Simulation summary

CaMgS2O8 [R-3] / r2SCAN+D3(BJ) / volume 10.9 Å³/atom
Sr-Ir-In compound SrIr2In2 [I4/mmm] / PET-OMat-S (machine-learned potential) / lowest optical phonon at the zone centre (negative if imaginary) 72.94 cm⁻¹
ScSb3Se2Te4 [Pm] / rVV10 / mean electron mass 0.24 m_e
magnesium silver aluminum sulfide (Mg2AgAlS4) [I-42m] / PBEsol / lattice constant a 5.660 Å / lattice constant c 10.78 Å / density 2.997 g/cm³ / mean distance to the nearest neighbour 2.338 Å
PdNO2F6 [Cmmm], at 1.5 GPa / HSE06+D3(BJ) (remark: without LO-TO splitting) / top optical phonon 2519 cm-1
Li2CaMgBr4Cl2 [P1], +2% [010] uniaxial strain, lateral dimensions fixed / PBEsol (remark: without LO-TO splitting) / top optical phonon 286 cm-1
niobium carbide (Nb2C) [P-3m1], under biaxial strain of +1.6% in the (10-10) plane / AM05 / volume 14.1 Å³/atom
indium gallium aluminum antimonide (In3Ga2Al2Sb7) [R3m] / LDA / volume 30.8 Å³/atom
Pt-Au-Zn compound Pt3AuZn4 [P4/mmm] / HSE06 (remark: doubtful: it includes the strain energy of another functional's geometry) / energy of formation -0.60 eV/atom
dhcp Cu / HSE06 / density of states within about 0.2 eV of the Fermi level 0.232 states/eV per atom / energy relative to the fcc structure 5.93 meV/atom
SrSc2S2Se2 [Cccm] / PBEsol / hole mass (harmonic mean over directions) 1.332 m_e / highest zone-centre vibration of the computed cell 375.0 cm⁻¹
W-Al compound W2Al [I4/mmm] / MACE-MPA-0 (machine-learned potential) / volume 15.5 Å³/atom
lithium silver iodide (LiAg3I4) [I-42m], under biaxial strain of +1% in the (001) plane / HSE06 / calculated smallest direct gap 3.058 eV
Ba5MgS6 [C2/m] / r2SCAN+D3(BJ)-ATM (remark: without LO-TO splitting) / top optical phonon 250 cm-1
Hf6TeSe3 [Amm2], on the lattice of Ti6TeSe3 / rVV10 (remark: without LO-TO splitting) / top optical phonon 249 cm-1
Cu2MgSiS2Te2 [Fmm2] / PBEsol / hole mass (harmonic mean over directions) 0.433 m_e / shear modulus (Hill average) 23.53 GPa / Young's modulus (Hill average) 62.78 GPa / highest zone-centre vibration of the computed cell 430.8 cm⁻¹ / Poisson's ratio (Hill average) 0.334 / longitudinal speed of sound in a polycrystal 4.504 km/s
InScMo2O8 [P-3m1], on the lattice of InAlMo2O8 / PBEsol / calculated smallest direct gap 2.332 eV
BiGeSbSe4 [R3m] / r2SCAN+rVV10 / mean electron mass 0.95 m_e
Zr-Ti-Ag compound Zr3Ti2Ag [P4/mmm] / r²SCAN / density of states within about 0.4 eV of the Fermi level 1.073 states/eV per atom
Cu2CdGeS2Te2 [Fmm2] / r²SCAN / lowest optical phonon at the zone centre (negative if imaginary) 46.02 cm⁻¹ / mean lattice thermal conductivity at 300 K 2.966 W/(m K) / mean lattice thermal conductivity at 300 K with a single isotope of each element 2.993 W/(m K)
CuInSe2 [P-4m2] / r²SCAN / mean lattice thermal conductivity at 300 K 7.893 W/(m K) / lattice thermal conductivity across the c axis at 300 K 8.279 W/(m K) / lattice thermal conductivity along the c axis at 300 K 7.121 W/(m K) / mean lattice thermal conductivity at 300 K with a single isotope of each element 7.950 W/(m K); vs expt.: CuInSe2 (I-42d): thermal conductivity 0.086 W/(cm K), or 8.6 W/(m K) (273 K); CuInSe2 (chalcopyrite, I-42d): thermal conductivity 3.7 W/(m K) (300 K)
zinc cadmium mercury telluride (Zn3Cd2HgTe6) [P3m1] / HSE06 (remark: without LO-TO splitting) / top optical phonon 191 cm-1
Al5P2As3 [I-4m2] / HSE06 / calculated band gap 2.15 eV
Sn2TiS3Se3 [P3m1], external pressure of 1 GPa / rVV10 / lowest optical phonon at the zone centre (negative if imaginary) 23.39 cm⁻¹
barium magnesium fluoride (Ba2MgF6) [P-3m1] / r2SCAN+D4 / lowest optical phonon at the zone centre (negative if imaginary) 42.74 cm⁻¹ / mean electronic relative permittivity 2.461 / long-wavelength refractive index (mean over directions) 1.569 / birefringence (extraordinary less ordinary index) 0.005
manganese nitride (Mn3N) [P-6m2] / r²SCAN (remark: without LO-TO splitting) / top optical phonon 591 cm-1
K2CuAs [Cmcm] / PET-OMat-S (machine-learned potential) / volume 28.5 Å³/atom
half-Heusler HfNiPb / rSCAN / energy of formation -0.42 eV/atom
Mn2Fe7 [P-31m] / PET-OMat-S (machine-learned potential) (remark: not the ground state) / volume 10.8 Å³/atom
MnAu5 [P-62m], at 6 GPa / LDA / density of states within about 0.2 eV of the Fermi level 0.448 states/eV per atom / spin polarisation near the Fermi level -31.53 % / largest spin moment on one atom 3.769 μB
AlGaPN [I-4m2] / r2SCAN+rVV10 / density of states within about 0.4 eV of the Fermi level 0.280 states/eV per atom
shandite-type Ni3In2Se2 / HSE06 / calculated band gap 0.00 eV